Simulation summary

Compound; Symmetry; Functional; Result
O48SnW12Zn11; C2; r²SCANh; "calculated Eg (with SOC) 1.63 eV; mass per unit volume 7.92 g cm⁻³; E_hull (compound itself excluded from the hull) 20 meV/atom"
Ge8HgO48Te8Zn7; P312; PBE0; "calculated Eg (with SOC) 4.19 eV; mass per unit volume 6.34 g cm⁻³; E_hull (compound itself excluded from the hull) 6 meV/atom"
Gd7LaMo12O48; Cm; HSE06; calculated Eg (with SOC) 5.07 eV
Al7In24N32Sb; P1; HSEsol; "calculated Eg (with SOC) 0.81 eV; mass per unit volume 6.53 g cm⁻³; E_hull (compound itself excluded from the hull) 90 meV/atom"
Hf15SnO32; P1; HSE06; calculated Eg (with SOC) 5.31 eV
CrN48W7Zr24; Cm; HSE06; calculated Eg (with SOC) 2.49 eV
O12Sr4TiZr3; P-1; HSE06; "calculated Eg (with SOC) 4.26 eV; mass per unit volume 5.39 g cm⁻³; E_hull (compound itself excluded from the hull) 14 meV/atom"
Al11InO24Se2Sr8; P-4; HSE06; "calculated Eg (with SOC) 3.81 eV; mass per unit volume 3.34 g cm⁻³; E_hull (compound itself excluded from the hull) 18 meV/atom"
Bi7ScTi16O44; P1; r²SCANh; "calculated Eg (with SOC) 3.46 eV; mass per unit volume 6.03 g cm⁻³; E_hull (compound itself excluded from the hull) 19 meV/atom"
AlIr6O36Sc17; P1; r²SCANh; "calculated Eg (with SOC) 3.33 eV; mass per unit volume 6.06 g cm⁻³; E_hull (compound itself excluded from the hull) 63 meV/atom"
AlF40Mg8Sb7; P1; HSE06; calculated Eg (with SOC) 5.61 eV
Bi15La16LuO48; R3; B3LYP; "calculated Eg (with SOC) 4.31 eV; mass per unit volume 7.14 g cm⁻³; E_hull (compound itself excluded from the hull) 98 meV/atom"
Pb7Ti16SnO48; C2/m; B3LYP; "calculated Eg (with SOC) 2.56 eV; mass per unit volume 5.86 g cm⁻³; E_hull (compound itself excluded from the hull) 56 meV/atom"
As4Be7HgP12Si8; P1; HSE06; "calculated Eg (with SOC) 1.41 eV; mass per unit volume 3.40 g cm⁻³; E_hull (compound itself excluded from the hull) 37 meV/atom"
Al27As18Cu9SSe17; Pmm2; r²SCANh; "calculated Eg (with SOC) 1.98 eV; mass per unit volume 4.20 g cm⁻³; E_hull (compound itself excluded from the hull) 13 meV/atom"
GaIn7Sb8; P-4m2; HSE06+D3; "calculated Eg (with SOC) 0.36 eV; mass per unit volume 5.88 g cm⁻³; E_hull (compound itself excluded from the hull) 6 meV/atom"
Ag16Be7MgSi8Te32; I-4; HSEsol; "calculated Eg (with SOC) 1.51 eV; mass per unit volume 5.78 g cm⁻³; E_hull (compound itself excluded from the hull) 2 meV/atom"
Be7ZnSi8As4P12; P1; HSE06; "calculated Eg (with SOC) 1.62 eV; mass per unit volume 3.05 g cm⁻³; E_hull (compound itself excluded from the hull) 16 meV/atom"
NaAg7Al8O16; P1; r²SCANh; "calculated Eg (with SOC) 2.27 eV; mass per unit volume 5.14 g cm⁻³; E_hull (compound itself excluded from the hull) 59 meV/atom"
Cs4Sc4SbP7S28; P1; HSEsol; "calculated Eg (with SOC) 2.93 eV; mass per unit volume 2.76 g cm⁻³; E_hull (compound itself excluded from the hull) 15 meV/atom"
Al27As18Cu8LiSe18; P-4m2; r²SCANh; "calculated Eg (with SOC) 1.99 eV; mass per unit volume 4.16 g cm⁻³; E_hull (compound itself excluded from the hull) 12 meV/atom"
Cd4Mg11Te16Zn; I-42m; HSEsol; "calculated Eg (with SOC) 2.33 eV; mass per unit volume 4.43 g cm⁻³; E_hull (compound itself excluded from the hull) 5 meV/atom"
Ag3CuF48Ta8; P-1; HSE06; calculated Eg (with SOC) 3.13 eV
CaHg3Mg8S16Zn4; I-4m2; r²SCANh; "calculated Eg (with SOC) 2.94 eV; mass per unit volume 3.67 g cm⁻³; E_hull (compound itself excluded from the hull) 54 meV/atom"